Mn2IrB2 (Cmmm), face: (0 1 0), element: Ir / DFT (r2SCAN) / (010) surface energy (lowest-energy termination): 2.26 J/m2 / electron work function ϕ of the (010) facet in its energetically favoured termination: 3.59 eV / fraction of the (010) surface made up of iridium when viewed from the top: 0.00 %